| Formula | System | Method | Remark | Initial-state ΔBE(O 1s) vs. the O mean in the defect-free film [eV] | Initial-state contribution to the O 1s binding energy shift, referenced to the same atom with no defect present [eV] |
|---|---|---|---|---|---|
| amorphous InZnO_x (In/Zn = 5/1) | O atom (of a hydroxyl; neighbours In at 2.26 Å (which has 6 O), In at 2.38 Å (6 O), In at 2.46 Å (6 O); H at 0.970 Å; 0.97 Å from the defect) at interstitial H (charge -1; as a hydroxyl; nearest metals In at 2.5 Å, In at 2.5 Å, In at 2.6 Å, In at 2.9 Å and In at 2.9 Å) | r²SCAN | not checked against measurements; a learned potential made the glass; the structure isn't a minimum in HSE06; it may ionize in a larger cell; metals trap two of the electrons, and in HSE06 such forms are almost never as stable as charge +1; includes a lasting rearrangement of the glass; without the cell's charged background, about 0.2 eV higher per unit of positive charge; with the core hole its sign may differ | 0.73 | 0.77 |
| amorphous indium gallium zinc oxide with an atomic ratio of In:Ga:Zn = 1:2:1 | O atom (bonded to 1 In, 1 Ga and 1 Zn; 2.12 Å from the defect) at interstitial H (charge -1; as a hydroxyl; nearest metals Ga at 2.4 Å, Ga at 2.4 Å, In at 2.8 Å, Ga at 2.9 Å and Ga at 3.0 Å) | r²SCAN | not checked against measurements; a learned potential made the glass; it may ionize in a larger cell; metals trap two of the electrons, and in HSE06 such forms are almost never as stable as charge +1; includes a lasting rearrangement of the glass; without the cell's charged background, about 0.2 eV higher per unit of positive charge; with the core hole its sign may differ | -0.31 | 0.21 |